DFT results

| crystal | space group | case | functional | volume [Å³ per atom] |
|---|---|---|---|---|
| SbSe | Imm2 | biaxially strained by -4.5% in the (010) plane | rev-vdW-DF2 | 27 |
| Hf3NbC2N2 | R-3m | - | PET-OMat-S (machine-learned potential) | 12 |